DFT results

Within r2SCAN + SOC, free holes in Sr₃Ga₃Ge₂TaO₁₄ in P321, No. 150 (remark: The holes are so heavy that they may hop rather than move in bands, which the calculation assumes) is found to have an absolute Seebeck coefficient S(T = 600 K) at doping level N = 1e+18 cm⁻³ of 799 μV K⁻¹, an absolute Seebeck coefficient S(T = 600 K) at doping level N = 1e+19 cm⁻³ of 601 μV K⁻¹, an absolute Seebeck coefficient S(T = 600 K) at doping level N = 1e+20 cm⁻³ of 402 μV K⁻¹ and an absolute Seebeck coefficient S(T = 600 K) at doping level N = 1e+21 cm⁻³ of 201 μV K⁻¹.
Within r2SCAN + SOC, free holes in LaY₃(BO₃)₄ in R32, No. 155 is found to have an absolute Seebeck coefficient S(T = 600 K) at doping level N = 1e+18 cm⁻³ of 697 μV K⁻¹, an absolute Seebeck coefficient S(T = 600 K) at doping level N = 1e+19 cm⁻³ of 499 μV K⁻¹, an absolute Seebeck coefficient S(T = 600 K) at doping level N = 1e+20 cm⁻³ of 306 μV K⁻¹ and an absolute Seebeck coefficient S(T = 600 K) at doping level N = 1e+21 cm⁻³ of 141 μV K⁻¹.
Within r2SCAN + SOC, free holes in Cs₅Nb₂S₄Cl₉ in Immm, No. 71 is found to have an absolute Seebeck coefficient S(T = 600 K) at doping level N = 1e+18 cm⁻³ of 690 μV K⁻¹, an absolute Seebeck coefficient S(T = 600 K) at doping level N = 1e+19 cm⁻³ of 491 μV K⁻¹, an absolute Seebeck coefficient S(T = 600 K) at doping level N = 1e+20 cm⁻³ of 291 μV K⁻¹ and an absolute Seebeck coefficient S(T = 600 K) at doping level N = 1e+21 cm⁻³ of 70 μV K⁻¹.
Within HSE06 + SOC, n-type carriers in gold(III) phosphate in C2/c, No. 15 is found to have an absolute Seebeck coefficient S(T = 600 K) at doping level N = 1e+18 cm⁻³ of -768 μV K⁻¹, an absolute Seebeck coefficient S(T = 600 K) at doping level N = 1e+19 cm⁻³ of -570 μV K⁻¹, an absolute Seebeck coefficient S(T = 600 K) at doping level N = 1e+20 cm⁻³ of -372 μV K⁻¹ and an absolute Seebeck coefficient S(T = 600 K) at doping level N = 1e+21 cm⁻³ of -180 μV K⁻¹.
Within r2SCAN + SOC, n-type carriers in TbSF in P4/nmm, No. 129 is found to have an absolute Seebeck coefficient S(T = 600 K) at doping level N = 1e+18 cm⁻³ of -476 μV K⁻¹, an absolute Seebeck coefficient S(T = 600 K) at doping level N = 1e+19 cm⁻³ of -281 μV K⁻¹ and an absolute Seebeck coefficient S(T = 600 K) at doping level N = 1e+20 cm⁻³ of -111 μV K⁻¹.
N-type carriers in Ag₂HgSiSe₄ in I4̄2m, No. 121 was studied in HSE06 + SOC, where its absolute Seebeck coefficient S(T = 600 K) at doping level N = 1e+18 cm⁻³ equals -319 μV K⁻¹, its absolute Seebeck coefficient S(T = 600 K) at doping level N = 1e+19 cm⁻³ equals -144 μV K⁻¹ and its absolute Seebeck coefficient S(T = 600 K) at doping level N = 1e+20 cm⁻³ equals -52 μV K⁻¹.
Within r2SCAN + SOC, n-type carriers in α-lead difluoride in Pnma, No. 62 is found to have an absolute Seebeck coefficient S(T = 600 K) at doping level N = 1e+18 cm⁻³ of -692 μV K⁻¹, an absolute Seebeck coefficient S(T = 600 K) at doping level N = 1e+19 cm⁻³ of -494 μV K⁻¹, an absolute Seebeck coefficient S(T = 600 K) at doping level N = 1e+20 cm⁻³ of -307 μV K⁻¹ and an absolute Seebeck coefficient S(T = 600 K) at doping level N = 1e+21 cm⁻³ of -155 μV K⁻¹.
Free holes in Pb₆Se₅ in C2/m, No. 12 was studied in r2SCAN + SOC (remark: The undoped crystal's own electrons and holes change the coefficient by 10 μV/K or more up to 10²⁰ per cm³ at 300 K, up to 10²¹ at 600 K and up to 10²¹ at 900 K, and the second set's often at heavier doping and lower temperature too. Those values, of which some even have their sign reversed, hang on the overlap, and on giving electrons and holes the same relaxation time. r2SCAN can close a real gap. HSE06 gives these bands no gap), where its absolute Seebeck coefficient S(T = 600 K) at doping level N = 1e+18 cm⁻³ equals -14 μV K⁻¹, its absolute Seebeck coefficient S(T = 600 K) at doping level N = 1e+19 cm⁻³ equals -13 μV K⁻¹, its absolute Seebeck coefficient S(T = 600 K) at doping level N = 1e+20 cm⁻³ equals -4 μV K⁻¹ and its absolute Seebeck coefficient S(T = 600 K) at doping level N = 1e+21 cm⁻³ equals 37 μV K⁻¹.
Free holes in Ba₃GeO₄ in Pmn2₁, No. 31 was studied in r2SCAN + SOC, where its absolute Seebeck coefficient S(T = 600 K) at doping level N = 1e+18 cm⁻³ equals 683 μV K⁻¹, its absolute Seebeck coefficient S(T = 600 K) at doping level N = 1e+19 cm⁻³ equals 485 μV K⁻¹, its absolute Seebeck coefficient S(T = 600 K) at doping level N = 1e+20 cm⁻³ equals 292 μV K⁻¹ and its absolute Seebeck coefficient S(T = 600 K) at doping level N = 1e+21 cm⁻³ equals 134 μV K⁻¹.
Within HSE06 + SOC, n-type carriers in BaSr₂As₂ in P3̄m1, No. 164 is found to have an absolute Seebeck coefficient S(T = 600 K) at doping level N = 1e+18 cm⁻³ of -642 μV K⁻¹, an absolute Seebeck coefficient S(T = 600 K) at doping level N = 1e+19 cm⁻³ of -445 μV K⁻¹, an absolute Seebeck coefficient S(T = 600 K) at doping level N = 1e+20 cm⁻³ of -253 μV K⁻¹ and an absolute Seebeck coefficient S(T = 600 K) at doping level N = 1e+21 cm⁻³ of -101 μV K⁻¹.
N-type carriers in Ba₅As₂O₂ in Ima2, No. 46 was studied in r2SCAN + SOC, where its absolute Seebeck coefficient S(T = 600 K) at doping level N = 1e+18 cm⁻³ equals -482 μV K⁻¹, its absolute Seebeck coefficient S(T = 600 K) at doping level N = 1e+19 cm⁻³ equals -291 μV K⁻¹, its absolute Seebeck coefficient S(T = 600 K) at doping level N = 1e+20 cm⁻³ equals -146 μV K⁻¹ and its absolute Seebeck coefficient S(T = 600 K) at doping level N = 1e+21 cm⁻³ equals -62 μV K⁻¹.
Within HSE06 + SOC, holes in CrVO4-type InPO4 in Cmcm is found to have an absolute Seebeck coefficient S(T = 600 K) at doping level N = 1e+18 cm⁻³ of 653 μV K⁻¹, an absolute Seebeck coefficient S(T = 600 K) at doping level N = 1e+19 cm⁻³ of 456 μV K⁻¹, an absolute Seebeck coefficient S(T = 600 K) at doping level N = 1e+20 cm⁻³ of 264 μV K⁻¹ and an absolute Seebeck coefficient S(T = 600 K) at doping level N = 1e+21 cm⁻³ of 121 μV K⁻¹.